Within r2SCAN with HSE06 band edges, a native Na interstitial in orthorhombic sodium palladium oxide (Na$_2$PdO$_2$) [Immm] (in the growth that favours it most) (remark: further charges may be stable) is found to have an energy of formation for net charge +1 with the electron chemical potential at the VBM of 0.66 eV and an energy of formation for net charge 0 with the electron chemical potential at the VBM of 2.80 eV. Within HSE06, interstitial Au in Au3ScO6 [P-1] (remark: further charges may be stable) is found to have a (3+/2+) defect level above the top of the valence band of 0.53 eV, a (3+/2+) defect level below the bottom of the conduction band of 2.01 eV, a (2+/+) defect level above the top of the valence band of 0.88 eV, a (2+/+) defect level below the bottom of the conduction band of 1.66 eV, a (+/0) defect level above the top of the valence band of 1.08 eV and a (+/0) defect level below the bottom of the conduction band of 1.46 eV.